1. LaTaO4 (space group I41/a): HSE06 computed minimum vertical gap between the valence and conduction bands 6.56 eV, density 7.53 g/cm^3